Simulation summary

K2NaIrH6 in Fm-3m, +0.8% biaxial strain in the (110) plane by PBEsol -> frequency of the lowest Γ-point optical mode (negative values denote imaginary frequencies) 117.2 cm-1, ⟨ε_∞⟩ 3.531, long-wavelength refractive index n_∞ averaged over polarisation directions 1.879
tetragonal Sr₂In in #139 by PBEsol -> frequency of the lowest Γ-point optical mode (negative values denote imaginary frequencies) 81.19 cm-1, ab-plane electron-phonon resistivity at 300 K 35.66 μΩ-cm, phonon contribution to the c-axis resistivity at 300 K 35.27 μΩ-cm, λ 0.432, average distance an electron travels between collisions at 300 K 6.072 nm
rhombohedral ordered Ga₀.₄Sc₀.₄Al₀.₂N in #160 by PET-OMat-S (machine-learned potential) -> frequency of the lowest Γ-point optical mode (negative values denote imaginary frequencies) 88.13 cm-1
Ni3ZnC in Pm-3m, -0.8% biaxial strain in the (001) plane by HSE06 -> frequency of the lowest Γ-point optical mode (negative values denote imaginary frequencies) 149.3 cm-1
trigonal Mg₂CdZn₃Se₆ in #156, fixed Mg₂CdZn₃S₆ cell by PBEsol -> frequency of the lowest Γ-point optical mode (negative values denote imaginary frequencies) -27.03 cm-1, ⟨ε_∞⟩ 6.336, long-wavelength refractive index n_∞ averaged over polarisation directions 2.517, birefringence n_∥ − n_⊥ relative to the optic axis 0.001
monoclinic ordered YInSe₂.₅S₀.₅ in #8, -4.5% uniaxial strain parallel to [001] by r2SCAN+D3(BJ) -> frequency of the lowest Γ-point optical mode (negative values denote imaginary frequencies) 23.53 cm-1
trigonal Sn₃Pb₃Si₂ in #156 by MACE-MPA-0 (machine-learned potential) -> frequency of the lowest Γ-point optical mode (negative values denote imaginary frequencies) 14.29 cm-1
rhombohedral ordered Sc₀.₄In₀.₂Al₀.₄N in #166, at 8 gigapascals by PBEsol -> frequency of the lowest Γ-point optical mode (negative values denote imaginary frequencies) 106.3 cm-1, Tr(κ_L)/3 at 300 K 17.08 W/m-K, 300 K lattice thermal conductivity (LTC) transverse to the c axis 20.06 W/m-K, phonon thermal conductivity along the c-axis at 300 K 11.12 W/m-K, mean phonon thermal conductivity κ_ph at 300 K, excluding phonon-isotope scattering 17.09 W/m-K